Computed values

Crystal	Space group	System	Method	Remark	Result
α-Al2O3	R-3c	point defect Ag_Al, most stable geometry for each charge state	HSE	the supercell may bias an open shell's anisotropy; not checked against measurements	algebraically smallest eigenvalue of Pij, the elastic dipole tensor, in the 0 charge state (positive if the crystal expands) 13.4 eV; P2 (q = 0), elastic dipole tensor eigenvalue with P1 ≤ P2 ≤ P3 (positive for expansion) 15.3 eV; largest principal value of the elastic dipole tensor in charge state 0 (positive for lattice expansion) 15.3 eV
cubic Y2O3	-	Si_Y–V_O, most stable geometry for each charge state	r²SCAN	not checked against measurements	lowest principal elastic dipole moment at charge +1 and EF = Ev (positive sign: defect expands the lattice) -11.5 eV; intermediate principal value of the elastic dipole tensor (positive = expansive) for charge state +1, Fermi level at the VBM -7.5 eV; largest principal value of the elastic dipole tensor in charge state +1 with the Fermi level at the VBM (positive for lattice expansion) -6.1 eV
HfZrO4	Pc	Si on Hf's site next to a vacancy of O, an ordered alloy, in its lowest form at each charge	DD-r²SCAN	not checked against measurements	lowest principal elastic dipole moment at charge +2 and EF = Ev (positive sign: defect expands the lattice) -11.6 eV; intermediate principal value of the elastic dipole tensor (positive = expansive) for charge state +2, Fermi level at the VBM -5.4 eV; largest principal value of the elastic dipole tensor in charge state +2 with the Fermi level at the VBM (positive for lattice expansion) 2.3 eV
monoclinic HfO2	P21/c	interstitial Ta, in the lowest form on its migration path	GGA-PBEsol	a rival form or path lies close; the supercell may bias an open shell's anisotropy; not checked against measurements	lowest principal elastic dipole moment at charge +2 and EF = Ev (positive sign: defect expands the lattice) 9.5 eV; intermediate principal value of the elastic dipole tensor (positive = expansive) for charge state +2, Fermi level at the VBM 19.8 eV; largest principal value of the elastic dipole tensor in charge state +2 with the Fermi level at the VBM (positive for lattice expansion) 23.5 eV
cassiterite (SnO2)	-	point defect As_Sn, most stable geometry for each charge state	DD-r²SCAN	not checked against measurements	lowest principal elastic dipole moment at charge +1 and EF = Ev (positive sign: defect expands the lattice) -18.9 eV; intermediate principal value of the elastic dipole tensor (positive = expansive) for charge state +1, Fermi level at the VBM -17.5 eV; largest principal value of the elastic dipole tensor in charge state +1 with the Fermi level at the VBM (positive for lattice expansion) -10.7 eV
monoclinic ZrO2	P21/c	point defect Ga_i, lowest-energy state along the hop path	r²SCAN	a rival form or path lies close; not checked against measurements	lowest principal elastic dipole moment at charge +1 and EF = Ev (positive sign: defect expands the lattice) 7.9 eV; intermediate principal value of the elastic dipole tensor (positive = expansive) for charge state +1, Fermi level at the VBM 16.1 eV; largest principal value of the elastic dipole tensor in charge state +1 with the Fermi level at the VBM (positive for lattice expansion) 19.3 eV
BN	F-43m	Ni on B's site, in its lowest form at each charge	DD-r²SCAN	not checked against measurements	lowest principal elastic dipole moment at charge -1 and EF = Ev (positive sign: defect expands the lattice) 22.4 eV; intermediate principal value of the elastic dipole tensor (positive = expansive) for charge state -1, Fermi level at the VBM 22.4 eV; largest principal value of the elastic dipole tensor in charge state -1 with the Fermi level at the VBM (positive for lattice expansion) 29.6 eV
wurtzite GaN	P63mc	Rh on Ga's site, in its lowest form at each charge	HSE	not checked against measurements	lowest principal elastic dipole moment at charge -1 and EF = Ev (positive sign: defect expands the lattice) 6.8 eV; intermediate principal value of the elastic dipole tensor (positive = expansive) for charge state -1, Fermi level at the VBM 6.8 eV; largest principal value of the elastic dipole tensor in charge state -1 with the Fermi level at the VBM (positive for lattice expansion) 9.6 eV
cubic diamond (C)	-	point defect O_C, most stable geometry for each charge state	HSE	-	lowest principal elastic dipole moment at charge +1 and EF = Ev (positive sign: defect expands the lattice) 0.1 eV; intermediate principal value of the elastic dipole tensor (positive = expansive) for charge state +1, Fermi level at the VBM 0.1 eV; largest principal value of the elastic dipole tensor in charge state +1 with the Fermi level at the VBM (positive for lattice expansion) 22.9 eV
β-SiC	-	B_C–B_Si, most stable geometry for each charge state	DD-r²SCAN	not checked against measurements	lowest principal elastic dipole moment at charge +1 and EF = Ev (positive sign: defect expands the lattice) -5.0 eV; intermediate principal value of the elastic dipole tensor (positive = expansive) for charge state +1, Fermi level at the VBM 0.7 eV; largest principal value of the elastic dipole tensor in charge state +1 with the Fermi level at the VBM (positive for lattice expansion) 2.6 eV
α-quartz SiO2	P3221	F_O–P_Si, most stable geometry for each charge state	DD-r²SCAN	not checked against measurements	algebraically smallest eigenvalue of Pij, the elastic dipole tensor, in the 0 charge state (positive if the crystal expands) -0.2 eV; P2 (q = 0), elastic dipole tensor eigenvalue with P1 ≤ P2 ≤ P3 (positive for expansion) 3.8 eV; largest principal value of the elastic dipole tensor in charge state 0 (positive for lattice expansion) 9.0 eV
beta-Ga2O3	-	Tc on Ga's site, in its lowest form at each charge	HSE	the supercell may bias an open shell's anisotropy; not checked against measurements	lowest principal elastic dipole moment at charge +2 and EF = Ev (positive sign: defect expands the lattice) 1.7 eV; intermediate principal value of the elastic dipole tensor (positive = expansive) for charge state +2, Fermi level at the VBM 4.1 eV; largest principal value of the elastic dipole tensor in charge state +2 with the Fermi level at the VBM (positive for lattice expansion) 6.5 eV
diamond cubic Si	Fd-3m	point defect Y_i, most stable geometry for each charge state	r²SCAN	the spin is unsure	lowest principal elastic dipole moment at charge +1 and EF = Ev (positive sign: defect expands the lattice) 13.5 eV; intermediate principal value of the elastic dipole tensor (positive = expansive) for charge state +1, Fermi level at the VBM 13.5 eV; largest principal value of the elastic dipole tensor in charge state +1 with the Fermi level at the VBM (positive for lattice expansion) 15.9 eV
diamond-cubic Ge	Fd-3m	V_Ge–O_i, most stable geometry for each charge state	r²SCAN	-	lowest principal elastic dipole moment at charge -2 and EF = Ev (positive sign: defect expands the lattice) -13.2 eV; intermediate principal value of the elastic dipole tensor (positive = expansive) for charge state -2, Fermi level at the VBM 0.4 eV; largest principal value of the elastic dipole tensor in charge state -2 with the Fermi level at the VBM (positive for lattice expansion) 2.3 eV
A-La2O3	-	point defect In_i, lowest-energy state along the hop path	GGA-PBEsol	a rival form or path lies close; not checked against measurements	lowest principal elastic dipole moment at charge +1 and EF = Ev (positive sign: defect expands the lattice) 13.0 eV; intermediate principal value of the elastic dipole tensor (positive = expansive) for charge state +1, Fermi level at the VBM 19.0 eV; largest principal value of the elastic dipole tensor in charge state +1 with the Fermi level at the VBM (positive for lattice expansion) 19.7 eV
wurtzite AlN	P63mc	interstitial Au, in the lowest form on its migration path	r²SCAN	not checked against measurements	lowest principal elastic dipole moment at charge +1 and EF = Ev (positive sign: defect expands the lattice) 16.6 eV; intermediate principal value of the elastic dipole tensor (positive = expansive) for charge state +1, Fermi level at the VBM 20.5 eV; largest principal value of the elastic dipole tensor in charge state +1 with the Fermi level at the VBM (positive for lattice expansion) 40.2 eV
InGaZnO4	P2/m	Sn on Ga's site next to a vacancy of Ga, with its cations ordered, in its lowest form at each charge	DD-r²SCAN	not checked against measurements	lowest principal elastic dipole moment at charge -2 and EF = Ev (positive sign: defect expands the lattice) 7.9 eV; intermediate principal value of the elastic dipole tensor (positive = expansive) for charge state -2, Fermi level at the VBM 14.9 eV; largest principal value of the elastic dipole tensor in charge state -2 with the Fermi level at the VBM (positive for lattice expansion) 21.5 eV
C54 TiSi2	Fddd	Hf on Ti's site	r²SCAN	not checked against measurements	lowest principal value of the force dipole tensor (positive when it dilates the crystal) 5.0 eV; intermediate eigenvalue of the elastic dipole tensor (positive for lattice expansion) 6.5 eV; largest principal value of the elastic dipole tensor (positive for lattice expansion) 6.8 eV
wurtzite ZnO	P63mc	point defect Mg_i, lowest-energy state along the hop path	GGA-PBEsol	a rival form or path lies close; not checked against measurements	lowest principal elastic dipole moment at charge +2 and EF = Ev (positive sign: defect expands the lattice) 8.0 eV; intermediate principal value of the elastic dipole tensor (positive = expansive) for charge state +2, Fermi level at the VBM 12.8 eV; largest principal value of the elastic dipole tensor in charge state +2 with the Fermi level at the VBM (positive for lattice expansion) 12.8 eV
sinoite (Si2N2O)	-	O_N–V_Si, most stable geometry for each charge state	HSE	the supercell may bias an open shell's anisotropy; not checked against measurements	algebraically smallest eigenvalue of Pij, the elastic dipole tensor, in the 0 charge state (positive if the crystal expands) -31.6 eV; P2 (q = 0), elastic dipole tensor eigenvalue with P1 ≤ P2 ≤ P3 (positive for expansion) -4.8 eV; largest principal value of the elastic dipole tensor in charge state 0 (positive for lattice expansion) 4.7 eV
rock-salt TiN	Fm-3m	As on N's site next to a vacancy of N, in the lowest form on its migration path	RPBE	a rival form or path lies close; not checked against measurements	lowest principal value of the force dipole tensor (positive when it dilates the crystal) 22.8 eV; intermediate eigenvalue of the elastic dipole tensor (positive for lattice expansion) 25.6 eV; largest principal value of the elastic dipole tensor (positive for lattice expansion) 28.2 eV
β-Si3N4	-	point defect Cr_i, lowest-energy state along the hop path	GGA-PBEsol	the supercell may bias an open shell's anisotropy; not checked against measurements	lowest principal elastic dipole moment at charge +1 and EF = Ev (positive sign: defect expands the lattice) 2.9 eV; intermediate principal value of the elastic dipole tensor (positive = expansive) for charge state +1, Fermi level at the VBM 5.0 eV; largest principal value of the elastic dipole tensor in charge state +1 with the Fermi level at the VBM (positive for lattice expansion) 5.0 eV
bixbyite In2O3	Ia-3	S on O's site, in its lowest form at each charge	HSE	not checked against measurements	algebraically smallest eigenvalue of Pij, the elastic dipole tensor, in the 0 charge state (positive if the crystal expands) 11.2 eV; P2 (q = 0), elastic dipole tensor eigenvalue with P1 ≤ P2 ≤ P3 (positive for expansion) 13.3 eV; largest principal value of the elastic dipole tensor in charge state 0 (positive for lattice expansion) 19.9 eV
MgO	Fm-3m	B_Mg–B_Mg, most stable geometry for each charge state	HSE	not checked against measurements	lowest principal elastic dipole moment at charge +2 and EF = Ev (positive sign: defect expands the lattice) 0.3 eV; intermediate principal value of the elastic dipole tensor (positive = expansive) for charge state +2, Fermi level at the VBM 5.5 eV; largest principal value of the elastic dipole tensor in charge state +2 with the Fermi level at the VBM (positive for lattice expansion) 14.8 eV